Calculated properties

[PBE] high quartz (silica): ΔE (vs. C2221 phase) = 9.51 meV/atom